Compound  Space group  System  Method  Calculated VBM–CBM gap [eV]
BaCu2HfS4  I222  uniaxially strained by -1.2% along [100]  HSE  2.41
Ca2GeP2  Cmc21  -  mBEEF  0.57